crystal, space group, method, result
Cr2BeB2, Immm, r²SCAN, maximum atomic magnetic moment μ_max 0.75 Bohr magnetons; magnetization 0.00 T; absolute value of the spin polarization at EF 0.0 %; magnetic energy difference ΔE = E_other − EFM (lowest-energy other order) -12 meV per magnetic atom
Cs3GdI6, No. 163, GGA-PBE, maximum atomic magnetic moment μ_max 6.92 Bohr magnetons; magnetization 0.13 T; magnetic energy difference ΔE = E_other − EFM (lowest-energy other order) 0.0 meV per magnetic atom